Simulation summary

- Zn₅Ga₈Al in I4̄: DFT (r2SCAN) ε1 at 633 nm -40, optical dielectric constant (imaginary part, 633 nm) 43
- MgPd₄Al₃ in P4/mmm: DFT (r2SCAN) ε1 at 633 nm -8.5, optical dielectric constant (imaginary part, 633 nm) 2.1
- YPdGa2Al in I-4m2: DFT (r2SCAN) ε1 at 633 nm -0.46, optical dielectric constant (imaginary part, 633 nm) 14
- Pd₄Ag₃Au₄ in Immm: DFT (r2SCAN) ε1 at 633 nm -5.6, optical dielectric constant (imaginary part, 633 nm) 16
- orthorhombic Ruddlesden–Popper La₄Ni₃O₁₀ in Cmce: r2SCAN+U ε1 at 633 nm 2.5, optical dielectric constant (imaginary part, 633 nm) 1.9
- Sc₈As₃Te₄S in R3̄m: DFT (r2SCAN) ε1 at 633 nm 4.3, optical dielectric constant (imaginary part, 633 nm) 8.4
- La3Pd2Ge4 in C2/m: DFT (r2SCAN) ε1 at 633 nm 4.0, optical dielectric constant (imaginary part, 633 nm) 14
- BaMg₃ in Cmcm: DFT (r2SCAN) ε1 at 633 nm -15, optical dielectric constant (imaginary part, 633 nm) 18